First-principles data

Q: What does r2SCAN+D4 give for trigonal Zr2BCl2 (space group P-3m1, #164)?
A: The plasmonic quality factor −ε_1/ε_2 at 633 nm is 0.00, the power reflection coefficient at 633 nm is 36 % and the solar absorptance of a flat surface is 62 %.

Q: What does r2SCAN+rVV10 give for KCuZrTe3 (space group Cmcm)?
A: The plasmonic quality factor −ε_1/ε_2 at 633 nm is 0.00, the power reflection coefficient at 633 nm is 40 %, the daylight transmittance at a film thickness of 10 nm is 40 % and the difference in reflectivity between polarization directions at a wavelength of 633 nm is 20 points.

Task: estimate the r²SCAN result for half-Heusler LuPdBi (space group F-43m).
Answer: plasmonic quality factor −ε_1/ε_2 at 633 nm 0.00, power reflection coefficient at 633 nm 44 %, daylight transmittance at a film thickness of 10 nm 25 %, difference in reflectivity between polarization directions at a wavelength of 633 nm 0 points, mean interband contribution to Im ε between 800 and 2500 nm 9.9 and mean absorption cross section per unit volume of a small sphere in water at wavelengths from 700 to 1350 nm 2.6 μm² per μm³

Q: What does r²SCAN give for MgCu2-type ZrV2?
A: The plasmonic quality factor −ε_1/ε_2 at 633 nm is 0.02, the power reflection coefficient at 633 nm is 62 %, the daylight transmittance at a film thickness of 10 nm is 15 %, the median-to-maximum ratio of the plasma frequencies along the three principal axes is 0.96, the mean interband contribution to Im ε between 800 and 2500 nm is 43.2 and the mean absorption cross section per unit volume of a small sphere in water at wavelengths from 700 to 1350 nm is 4.5 μm² per μm³.

Task: estimate the r²SCAN result for orthorhombic VPd2 (space group Immm, #71).
Answer: plasmonic quality factor −ε_1/ε_2 at 633 nm 0.00, power reflection coefficient at 633 nm 60 %, daylight transmittance at a film thickness of 10 nm 12 %, median-to-maximum ratio of the plasma frequencies along the three principal axes 0.87, mean interband contribution to Im ε between 800 and 2500 nm 47.3 and mean absorption cross section per unit volume of a small sphere in water at wavelengths from 700 to 1350 nm 3.6 μm² per μm³

Q: What does r²SCAN give for cubic BaB6 (space group Pm-3m, #221)?
A: The plasmonic quality factor −ε_1/ε_2 at 633 nm is 0.00, the power reflection coefficient at 633 nm is 32 %, the daylight transmittance at a film thickness of 10 nm is 55 % and the difference in reflectivity between polarization directions at a wavelength of 633 nm is 0 points.

Task: estimate the r2SCAN+rVV10 result for hexagonal Mg2BC (space group P63/mmc, #194).
Answer: plasmonic quality factor −ε_1/ε_2 at 633 nm 1.77 and power reflection coefficient at 633 nm 77 %

Task: estimate the r2SCAN+rVV10 result for Sb3Te2S (space group P-3m1).
Answer: plasmonic quality factor −ε_1/ε_2 at 633 nm 0.00 and power reflection coefficient at 633 nm 60 %

Task: estimate the r2SCAN+rVV10 result for rhombohedral RbCd4As3 (space group R-3m, #166).
Answer: plasmonic quality factor −ε_1/ε_2 at 633 nm 0.00, power reflection coefficient at 633 nm 34 %, daylight transmittance at a film thickness of 10 nm 48 %, difference in reflectivity between polarization directions at a wavelength of 633 nm 1 points, mean interband contribution to Im ε between 800 and 2500 nm 3.6 and mean absorption cross section per unit volume of a small sphere in water at wavelengths from 700 to 1350 nm 2.4 μm² per μm³

Q: What does r2SCAN+rVV10 give for trigonal Lu2SnI2 (space group P-3m1, #164)?
A: The plasmonic quality factor −ε_1/ε_2 at 633 nm is 0.00, the power reflection coefficient at 633 nm is 25 %, the daylight transmittance at a film thickness of 10 nm is 68 %, the difference in reflectivity between polarization directions at a wavelength of 633 nm is 9 points, the mean interband contribution to Im ε between 800 and 2500 nm is 8.5 and the mean absorption cross section per unit volume of a small sphere in water at wavelengths from 700 to 1350 nm is 6.3 μm² per μm³.

Task: estimate the r2SCAN+rVV10 result for corundum-type Ti2O3 (space group R-3c).
Answer: plasmonic quality factor −ε_1/ε_2 at 633 nm 0.51, power reflection coefficient at 633 nm 57 %, difference in reflectivity between polarization directions at a wavelength of 633 nm 1 points and daylight transmittance at a film thickness of 10 nm 53 %

Task: estimate the r²SCAN result for FeSi-type CoSi.
Answer: plasmonic quality factor −ε_1/ε_2 at 633 nm 0.00, power reflection coefficient at 633 nm 42 %, daylight transmittance at a film thickness of 10 nm 28 %, difference in reflectivity between polarization directions at a wavelength of 633 nm 0 points, mean interband contribution to Im ε between 800 and 2500 nm 27.6 and mean absorption cross section per unit volume of a small sphere in water at wavelengths from 700 to 1350 nm 5.2 μm² per μm³